compound & space group & theory & theoretical band-gap energy [eV] \\
\hline
Ba4Hf2Zr2S11O & I4/mmm & HSE06@PBE & 1.64 \\